Calculated properties

Formula; Symmetry; Theory; Result
CuAu4Zn2Al; R-3m; r2SCAN meta-GGA; "electron occupation of the 3d subshell per copper atom 9.8; occupied Cu 3d band center relative to the Fermi level -2.62 eV; electron occupation of the 5d subshell per gold atom 9.7; occupied Au 5d band center relative to the Fermi level -5.35 eV; electron occupation of the 3d subshell per zinc atom 10; occupied Zn 3d band center relative to the Fermi level -7.98 eV"
C6H15N3O7; C2/c, monoclinic; r²SCAN+rVV10; "electron occupation of the 2p subshell per nitrogen atom 3.3; occupied N 2p band centre relative to the VBM -7.30 eV"
OsCeRa2O6; Fm-3m, cubic; r2SCAN meta-GGA; "electron occupation of the 5d subshell per cerium atom 1.6; occupied Ce 5d band center relative to the Fermi level -5.09 eV; electron occupation of the 4f subshell per cerium atom 1.0; occupied Ce 4f band center relative to the Fermi level -2.54 eV; electron occupation of the 5d subshell per osmium atom 5.5; occupied Os 5d band center relative to the Fermi level -4.44 eV"
C4H8ClF2NO2; P21/c, monoclinic; r²SCAN+rVV10; "electron occupation of the 2p subshell per nitrogen atom 3.9; occupied N 2p band centre relative to the VBM -7.08 eV; electron occupation of the 3p subshell per chlorine atom 5.7; occupied Cl 3p band centre relative to the VBM -0.26 eV; electron occupation of the 2p subshell per fluorine atom 5.3; occupied F 2p band centre relative to the VBM -5.17 eV"
Sn5Ga; Cmmm, orthorhombic; r2SCAN meta-GGA; "electron occupation of the 4s subshell per gallium atom 1.5; occupied Ga 4s band center relative to the Fermi level -5.24 eV; electron occupation of the 4p subshell per gallium atom 1.8; occupied Ga 4p band center relative to the Fermi level -4.13 eV; electron occupation of the 5s subshell per tin atom 1.6; occupied Sn 5s band center relative to the Fermi level -6.50 eV"
Sb2Se3 (antimony(III) selenide); Fdd2, orthorhombic; r²SCAN+rVV10; "electron occupation of the 5s subshell per antimony atom 1.9; occupied Sb 5s band centre relative to the VBM -8.74 eV; electron occupation of the 5p subshell per antimony atom 2.5; electron occupation of the 4p subshell per selenium atom 4.4; occupied Se 4p band centre relative to the VBM -2.87 eV"
Sn2AlPd8; Immm, orthorhombic; r2SCAN meta-GGA; "electron occupation of the 4d subshell per palladium atom 9.4; occupied Pd 4d band center relative to the Fermi level -2.90 eV; electron occupation of the 3p subshell per aluminum atom 1.9; occupied Al 3p band center relative to the Fermi level -3.84 eV; electron occupation of the 5s subshell per tin atom 1.3; occupied Sn 5s band center relative to the Fermi level -8.10 eV"
Cu2MgBa; P63/mmc, hexagonal; r2SCAN meta-GGA; "electron occupation of the 5p subshell per barium atom 6.0; occupied Ba 5p band center relative to the Fermi level -14.18 eV; electron occupation of the 3d subshell per copper atom 9.9; occupied Cu 3d band center relative to the Fermi level -3.00 eV"
CdCu2BaF8; I422, tetragonal; r²SCAN+U; "electron occupation of the 5p subshell per barium atom 5.9; occupied Ba 5p band centre relative to the VBM -8.82 eV; electron occupation of the 3d subshell per copper atom 9.1; occupied Cu 3d band centre relative to the VBM -2.35 eV; electron occupation of the 4d subshell per cadmium atom 10; occupied Cd 4d band centre relative to the VBM -5.08 eV"
ZnHgCuF6; C2/c, monoclinic; r²SCAN+U; "electron occupation of the 3d subshell per copper atom 9.1; occupied Cu 3d band centre relative to the VBM -2.85 eV; electron occupation of the 5d subshell per mercury atom 9.9; occupied Hg 5d band centre relative to the VBM -4.07 eV; electron occupation of the 3d subshell per zinc atom 10; occupied Zn 3d band centre relative to the VBM -3.35 eV"
Nb14RhSn; Cmmm; r2SCAN meta-GGA; "electron occupation of the 5p subshell per tin atom 2.8; occupied Sn 5p band center relative to the Fermi level -3.43 eV"
Y3GeO8H3; P21/m, monoclinic; r2SCAN meta-GGA; "electron occupation of the 2p subshell per oxygen atom 5.0; occupied O 2p band centre relative to the VBM -2.00 eV; electron occupation of the 1s subshell per hydrogen atom 0.3; occupied H 1s band centre relative to the VBM -5.33 eV"
C9H18N2O3S; P21, monoclinic; r²SCAN+rVV10; "electron occupation of the 2p subshell per carbon atom 3.0; occupied C 2p band centre relative to the VBM -4.36 eV; electron occupation of the 1s subshell per hydrogen atom 0.7; occupied H 1s band centre relative to the VBM -4.84 eV; electron occupation of the 2p subshell per oxygen atom 4.8; occupied O 2p band centre relative to the VBM -2.92 eV"
Al3InSc4; Pmma, orthorhombic; r2SCAN meta-GGA; "electron occupation of the 3p subshell per aluminum atom 2.4; occupied Al 3p band center relative to the Fermi level -2.63 eV"
AgSc3N; I4/mcm, tetragonal; r2SCAN meta-GGA; "electron occupation of the 3d subshell per scandium atom 1.8; occupied Sc 3d band center relative to the Fermi level -1.85 eV; electron occupation of the 4d subshell per silver atom 9.7; occupied Ag 4d band center relative to the Fermi level -5.08 eV; electron occupation of the 2p subshell per nitrogen atom 4.3; occupied N 2p band center relative to the Fermi level -4.06 eV"
Fe2MnTi; P4/mmm, tetragonal; r2SCAN meta-GGA; "electron occupation of the 3d subshell per titanium atom 3.0; occupied Ti 3d band center relative to the Fermi level -2.06 eV; electron occupation of the 3d subshell per manganese atom 5.7; occupied Mn 3d band center relative to the Fermi level -2.20 eV; electron occupation of the 3d subshell per iron atom 6.8; occupied Fe 3d band center relative to the Fermi level -2.36 eV"